r2SCAN meta-GGA predicts that DyCsS2 [#194] has an average DOS within approximately ±0.2 eV of the Fermi level of 1.112 states/eV per atom, a spin polarisation near the Fermi level of -100 % and a maximum local spin moment of 4.882 μ_B. r2SCAN meta-GGA predicts that BiIn4Sb3 [#107] (under 2 GPa) has an atomic volume of 28.5 Å3/atom. r2SCAN meta-GGA gives CsOsF6 [R-3m] (+3.6% shear strain between [1-100] and [11-20]) (remark: without LO-TO splitting) a highest-frequency Γ mode without LO–TO splitting of 677 cm⁻¹. rev-vdW-DF2 predicts that Co2Zr2Ca [#139] has an atomic volume of 19.6 Å3/atom. r2SCAN meta-GGA gives Li2GeO3 [Cmc21] a heat of formation of -2.18 eV per atom. r2SCAN meta-GGA predicts that ordered Mg0.5Cd0.5Se [#8] has an a-axis length of 14.17 Å, a unit-cell edge length b of 4.277 Å, a lattice constant c of 7.381 Å, a theoretical density of 4.446 g/cm3, a nearest-neighbor distance averaged over all atoms of 2.593 Å and a conventional unit-cell parameter β of 100.1 deg. r²SCAN+D3(BJ) predicts that SnGaAgO4 [#82] (constrained to the AgScSnO4 lattice) has a wavenumber of the lowest-lying optical phonon at the Brillouin zone centre (negative if imaginary) of 44.65 cm⁻¹. r²SCAN+D3(BJ) predicts that PtSSe [#164] has a heat of formation of -0.47 eV per atom.